{"formula": "In_Sn defect in a free-standing SnO monolayer", "xc": "DFT-HSE06", "most stable charge with Fermi level in mid gap [e]": -1, "highest stable charge [e]": 1, "lowest stable charge [e]": -1}
{"formula": "a-InGaZnO (In:Ga:Zn = 1:1:4)", "case": "defect-free", "xc": "r2SCAN ΔSCF", "remark": "such values missed their lab check; a learned potential made the glass", "change in the mean binding-energy difference O 1s less Ga 2p (relative to crystalline β-Ga2O3, mean over 4 quenched samples) [eV]": -0.26, "change in the mean binding-energy difference O 1s less Ga 2p (relative to crystalline β-Ga2O3, lowest of 4 quenched samples) [eV]": -0.42, "change in the mean binding-energy difference O 1s less Ga 2p (relative to crystalline β-Ga2O3, highest of 4 quenched samples) [eV]": -0.17, "scatter (1σ) of the change in the mean binding-energy difference O 1s less Ga 2p (over 4 quenched samples) [eV]": 0.12, "change in the mean binding-energy difference O 1s less In 3d (relative to crystalline In2O3, mean over 4 quenched samples) [eV]": 0.15, "change in the mean binding-energy difference O 1s less In 3d (relative to crystalline In2O3, lowest of 4 quenched samples) [eV]": 0.05}
{"formula": "gas-phase dissociation BH2(NHMe)⁺ → BH(NHMe) + H⁺", "xc": "ωB97M-V//ωB97X-D3(BJ)", "remark": "not checked against measurements", "dissociation energy at 0 K [eV]": 8.29}
{"formula": "an O vacancy holding one H in amorphous In-Zn oxide (In:Zn = 1:2)", "case": "mean over sites", "xc": "HISS", "remark": "a learned potential made the glass; not checked against measurements; leaves out levels buried in the valence band, so may be too shallow; some of its traps are shallow in r2SCAN, and may ionise in a larger cell", "filled Kohn-Sham defect level relative to the conduction band minimum (charge -1) [eV]": -0.78}
{"formula": "theta-Al2O3", "sg": "C2/m", "case": "vacancy of Al next to a vacancy of O, charge 0, spin 1/2, on the Al site with 4 O at a mean 1.77 Å and the O site with 3 Al at a mean 1.83 Å, about Cs symmetry, nucleus: Al with 4 O at 1.73 to 1.80 Å, 3.37 Å from the atom with the most spin, mean of 2 alike", "xc": "PBEsol on HSE06 geometries", "quadrupole coupling eQVzz/h of ²⁷Al [MHz]": 7.61, "net spin on the atom (in its Voronoi cell) [electrons]": 0.000}
{"formula": "surface reaction Al(CH3CH(CH2)CH3)(Cp)(ads) → Al(Cp)(ads) + CH3CH(CH2)CH3(ads) on NiAl(110) with Al/Ni termination", "xc": "optB88-vdW//rev-vdW-DF2", "remark": "this method puts whole depositions too far uphill", "reaction energy (each species adsorbed separately) [eV]": 0.03}
{"formula": "the gas-phase dissociation ReO2F2⁻ → ReO2F⁻ + F", "xc": "ωB97M-V//ωB97X-D3(BJ)", "remark": "not checked against measurements", "dissociation energy at 0 K [eV]": 4.68}
{"formula": "a-InGaZnO (In:Ga:Zn = 3:2:1)", "case": "O atom (bonded to 4 In; 3.97 Å from the defect) at interstitial H (charge -1; as H on metal; nearest metals In at 1.9 Å, In at 1.9 Å, Zn at 2.7 Å, In at 3.2 Å and In at 3.3 Å)", "xc": "DFT-r2SCAN", "remark": "not checked against measurements; a learned potential made the glass; usually not the lowest form at this charge; without the cell's charged background, about 0.2 eV higher per unit of positive charge; with the core hole its sign may differ", "initial-state O 1s binding-energy shift (relative to its element's mean in the defect-free film) [eV]": -0.48, "initial-state O 1s binding-energy shift (relative to the same atom without the defect) [eV]": -0.02}
{"formula": "clean RuAl(110)", "case": "surface Ru atom (bonded to 6 Al and 4 Ru, and to O of the adsorbate; 0.1 Å above the adsorbate-free surface's top heavy atom) beside intact adsorbed H2O2, areal coverage of 1.00 per square nanometer", "xc": "r2SCAN on r2SCAN+rVV10 geometries", "remark": "at best metastable, as a reacted form is lower", "Bader charge of Ru (ground state) [e]": -1.55, "Bader charge of Ru (with the core hole, counting its charge) [e]": -1.40}
{"formula": "amorphous SiO2 with 4.1 OH/nm²", "case": "band of the Si-O stretch of O bonded to Hf and Si (mixed with the symmetric Hf-O stretch of O bonded to Hf and Si; motion of the slab's own bonds; the higher in wavenumber of 2 such; one mode per cell) at the reacting site before the step O-H* + (O)2HfCl2* → (O)3HfCl* + HCl (earlier: HfCl4 binds at O-H and loses Cl as HCl, then the grafted group loses Cl as HCl to another O-H), slab model with a cell area of 1.5 nm²", "xc": "r2SCAN+rVV10", "remark": "one small patch, and a learned potential made the glass", "mean length of the stretching bonds [Å]": 1.597, "Cartesian force constant between the bond's two atoms (along the bond) [eV/Å²]": 27.8, "share of the named motion in the band [%]": 54}
{"formula": "amorphous InGaZnO4", "case": "O atom (of a hydroxyl; neighbours Ga at 1.96 Å (which has 5 O), Zn at 2.12 Å (4 O), In at 2.40 Å (5 O); H at 0.996 Å; 1.0 Å from the defect) at interstitial H (charge +1; as a hydroxyl; nearest metals Ga at 2.5 Å, Zn at 2.6 Å, Zn at 2.7 Å, In at 2.7 Å and Zn at 3.1 Å)", "xc": "r2SCAN with a full core hole", "remark": "such values missed their lab check; a learned potential made the glass", "shift of the onset of the O K-edge absorption (relative to the same atom without the defect) [eV]": 2.14, "shift of the centroid of the O K-edge absorption (relative to the same atom without the defect) [eV]": 0.74}
{"formula": "gaseous Ga2(C7H13N2)2(Me)4 in the saturated vapor over solid Ga2(C7H13N2)2(Me)4 (C7H13N2 has SMILES CC(C)[N-]C1=NCCC1)", "case": "P21/c molecular solid, 2 f.u. in each primitive cell, hypothetical packing borrowed from the analogous aluminum compound", "xc": "r2SCAN-D4//rev-vdW-DF2", "remark": "the same calculation in rev-vdW-DF2 missed its lab check on differences between like compounds; melting and decomposition are ignored; this method overstates metal-organics' vapor pressures, on average over tenfold", "mole fraction (at the temperature where the vapor pressure is 1 Torr)": 0.0021}
{"formula": "O vacancy near the interface of SiO2 on Si(001) under 1.5% biaxial tension", "case": "0.3 Å into the Si from interface 1, at a site bonded to 2 Si, Fermi level at the VBM of Si, against O2 molecules", "xc": "DFT-HSE06", "remark": "one site in one model; not checked against measurements", "formation energy (charge 0) [eV]": 5.17}
{"formula": "dissociative attachment process e + CoH(CO)2 → H + Co(CO)2⁻ in the gas phase", "xc": "CCSD(T)//ωB97X-D3(BJ)", "remark": "not checked against measurements; a ground state's spin is unsure", "thermochemical threshold energy at 0 K [eV]": 1.36}
{"formula": "H⁺ release from aqueous [Zn(C3H3O4)(H2O)5]⁺ with elimination of H2O to form dissolved [Zn(C3H2O4)(H2O)4]", "case": "ligand, in any protonation state: malonate", "xc": "ωB97M-V/SMD//B3LYP-D4 with 12 explicit outer waters plus a DLPNO-CCSD(T) correction found without them", "remark": "the same calculation in ωB97M-V/SMD missed its lab check; the method's mean absolute error on like measurements is 1.9 log units", "pKa at 25 °C": -0.6}
{"formula": "hydroxylated m-HfO2(-111) surface (OH coverage: 2.3 nm⁻² terminal, 2.3 nm⁻² bridging)", "case": "band of the skeletal bend at Hf bonded to seven O (mixed with the symmetric Hf-O stretch of OH bonded to two Hf; skeletal bend at Hf bonded to two Cl and four O; 2 modes per cell) at the reacting site after the step O-HfCl3* + H2O → O-HfCl2(OH)* + HCl (earlier: HfCl4 binds at O-H and loses Cl as HCl), slab model with a cell area of 1.3 nm²", "xc": "r2SCAN+rVV10", "remark": "such values missed their lab check in r2SCAN+rVV10; the product may have lower forms; less sure, as it couples to atoms that were held", "harmonic wavenumber of the band's lowest mode [cm-1]": 511, "harmonic wavenumber of the band's highest mode [cm-1]": 517}
{"formula": "polar orthorhombic (Pca21) ZrO2 with Ti on 3.12% of the cation sites", "case": "stress-free, one quasi-random Zr31TiO64 cell, uniform polarization reversal through the tetragonal structure", "xc": "DFT-PBEsol", "remark": "not checked against measurements", "switching barrier [meV per formula unit]": 37.5, "energy of the reversed state relative to the start, with the dopants left in place [meV per formula unit]": 0.0, "spontaneous polarization (half the charge switched along c) [μC/cm²]": 54.1}
{"formula": "gaseous Ga(NEt2)3", "case": "name: tris(diethylamido)gallium", "xc": "B2GP-PLYP-D3(BJ)//ωB97X-D3(BJ)", "vertical ionization energy [eV]": 7.39}
{"formula": "a-HfAl2O5", "case": "reaction Al-O + NH3 → Al-NH2 + H-O of one molecule with one Al-O bond, at one 1.83 Å bond picked for a low transition state and for a low product, with the attacked Al bonded to 4 O, and the leaving O to 2 Al and 1 Hf at angles of 109° and 132° to the bond", "xc": "rev-vdW-DF2 on r2SCAN+rVV10 geometries", "remark": "barely checked against measurements; a learned potential made the glass; other bonds change too; probably about 0.2 eV too low, to judge by coupled cluster on molecules; the search is unsure in glasses with a metal", "transition-state energy (relative to the free gas and the empty glass) [eV]": 1.64}
{"formula": "Al(acac)(CH3)2/Rh(211)", "case": "acac: acetylacetonate", "xc": "optB88-vdW//rev-vdW-DF2", "remark": "the same calculation in rev-vdW-DF2 missed its lab check on binding energies; some starts fell apart, so it may be short-lived", "harmonic free energy of adsorption at 10 Pa (200 °C) [eV]": -0.72, "harmonic free energy of adsorption at 10 Pa (300 °C) [eV]": -0.41, "harmonic free energy of adsorption at 10 Pa (400 °C) [eV]": -0.10}
{"formula": "Mo(110) slab with a p(2×1) array of O adatoms in threefold-coordinated hollows (½ monolayer)", "case": "C atom (bonded to 3 H and C; one of 2 alike) of intact adsorbed ZnEt2, areal coverage of 0.89 per square nanometer", "xc": "r2SCAN ΔSCF on r2SCAN+rVV10 geometries", "remark": "its lab check passed, but had no case like this; at best metastable, as a reacted form is lower", "core-level C 1s binding energy (from the Fermi level, calibrated to one measured line) [eV]": 283.83}
{"formula": "Zr3N4", "sg": "Pnma", "xc": "optB88-vdW//rev-vdW-DF2", "remark": "not checked against measurements", "harmonic enthalpy of formation at 298 K (from solid Zr and N2 gas at 1 bar) [eV/atom]": -1.776}
{"formula": "bare Ru(0001)", "case": "reaction [C6H17N2Si]* + Ru(EtCp)(NC4H4) → EtCp* + [C6H17N2Si]Ru(NC4H4)* (Ru(EtCp)(NC4H4) = (ethylcyclopentadienyl)(pyrrolyl)ruthenium) at a full inhibitor layer of bis(dimethylamino)dimethylsilane (bound by SiMe2(NMe2)2 → SiC6H17N2* + ½ H2; 1.9 per nm²), 1.57 nm² cell, gas at 10 Pa", "xc": "transition-state theory on rev-vdW-DF2//r2SCAN+rVV10", "remark": "not checked against measurements; from a constrained structure, not a true saddle; the final products' energy is unknown; with estimated vibrations", "log10 of the net rate per site in s⁻¹, ignoring competing reactions (150 °C)": -44.0, "log10 of the net rate per site in s⁻¹, ignoring competing reactions (250 °C)": -35.9, "log10 of the net rate per site in s⁻¹, ignoring competing reactions (350 °C)": -30.3}
{"formula": "wurtzite Al0.67Sc0.33N containing 16.7 at.% lanthanum relative to total cations", "case": "0 GPa, Al24Sc16La8N48 quasirandom supercell, single configuration", "xc": "DFT-PBEsol", "remark": "the same calculation in r2SCAN+rVV10 missed its lab check", "optical permittivity perpendicular to c": 6.41, "optical permittivity along c": 6.58}
{"formula": "interstitial C near the interface of SiO2 with the polar 4H-SiC faces, (0001) and (000-1)", "case": "interface 1 of 4H-SiC(0001) (Si face) with SiO2, 6.8 Å into the 4H-SiC, 1 C + 2 Si neighbours bonded for q = +2, 1 C + 3 Si for q = -2", "xc": "TASK", "remark": "one site in one model; the same calculation in HSE06 missed its lab check", "transition level above valence band of 4H-SiC (+1/0) [eV]": 1.44, "transition level above valence band of 4H-SiC (0/-1) [eV]": 2.22, "transition level above valence band of 4H-SiC (-1/-2) [eV]": 2.43}
{"formula": "one Zn atom on free-standing monolayer 1T-SnS2 with one S vacancy in the upper face", "xc": "RPBE on r2SCAN+rVV10 geometries", "remark": "not checked against measurements; may not be converged; a lower state that displaces an atom of the sheet isn't counted", "barrier to pass through the sheet from its deepest site [eV]": 1.75}
{"formula": "pair of neutral H and Cl atoms in vacuum", "case": "lowest potential curve found, separated-atom asymptote set to zero", "xc": "scalar-relativistic PBE0", "remark": "not checked against measurements", "interaction energy (0.6 Å apart) [eV]": 31.27, "interaction energy (0.7 Å apart) [eV]": 15.03, "interaction energy (0.8 Å apart) [eV]": 5.737, "interaction energy (0.9 Å apart) [eV]": 0.489, "interaction energy (1 Å apart) [eV]": -2.376, "interaction energy (1.1 Å apart) [eV]": -3.826}
{"formula": "a-InGaZnO (In:Ga:Zn = 1:1:2)", "case": "Zn atom (bonded to 5 O; to 4 O without the defect; 2.60 Å from the defect) at interstitial H (charge +1; as a hydroxyl; nearest metals Zn at 2.5 Å, Zn at 2.6 Å, In at 2.8 Å, Zn at 2.8 Å and Zn at 2.9 Å)", "xc": "DFT-r2SCAN", "remark": "such values missed their lab check; a learned potential made the glass", "quadrupole coupling C_Q of ⁶⁷Zn [MHz]": 15.1, "field-gradient asymmetry η": 0.35}
{"formula": "bare TiN(100)", "case": "reaction MoOF4 → MoOF3* + F* at a full inhibitor layer of acetic acid (bound by AcOH → C2H3O2* + ½ H2; 5.6 per nm²), less one molecule per cell,, 1.78 nm² cell, gas at 10 Pa", "xc": "transition-state theory on optB88-vdW//r2SCAN+rVV10", "remark": "not checked against measurements; with estimated vibrations", "Arrhenius activation energy of the reaction from the adsorbed state (400 °C) [eV]": 0.69, "log10 of the rate constant of the reaction from the adsorbed state in s⁻¹ (400 °C)": 8.1, "log10 of the reverse rate constant in s⁻¹ (400 °C)": 12.4, "log10 of the forward rate per site in s⁻¹, ignoring the reverse reaction (400 °C)": 4.2}
{"formula": "amorphous In-Ga oxide (In:Ga = 3:1)", "case": "In atom (bonded to 5 O at 2.06 to 2.21 Å), defect-free, quenched sample 2", "xc": "HSE06 on r2SCAN geometries", "remark": "such values missed their lab check, which had only other elements; a learned potential made the glass", "quadrupole coupling C_Q of ¹¹⁵In [MHz]": 373}
{"formula": "gas-phase conversion of TiI4 to Ti(SiCl3)I3 via silylation by Si2Cl6 with release of SiCl3I", "xc": "transition-state theory with Eckart tunneling on ωB97M-V//ωB97X-D3(BJ)", "remark": "not checked against measurements", "log10 of the reaction probability per collision (100 °C, high-pressure limit)": -37.6, "log10 of the reaction probability per collision (200 °C, high-pressure limit)": -30.9, "log10 of the reaction probability per collision (300 °C, high-pressure limit)": -26.6, "log10 of the reaction probability per collision (400 °C, high-pressure limit)": -23.5}
{"formula": "B1 MgO", "case": "substitutional P on the O site (PO), charge state -1, free-carrier scattering neglected, defect concentration 1 × 10²⁰ cm⁻³, T = 300 K, RTA", "xc": "PBEsol (partly with r2SCAN force constants) + T-matrix and Boltzmann transport", "remark": "the same calculation in r2SCAN missed its lab check on dopants that give free carriers; the defect's scattering is probably a little low", "phonon frequency (below which 50% of the heat is carried) [THz]": 5.0, "phonon mean free path (below which 50% of the heat is carried) [nm]": 34}